Simulation summary

Within HSE06 at r2SCAN's lattice, the Hᵢ-Hᵢ associate in zinc-blende CdTe (D2d configuration, defect charge 0) is found to have a H-H bond distance at the defect in a 64-site cell with one k-point of 0.750 Å.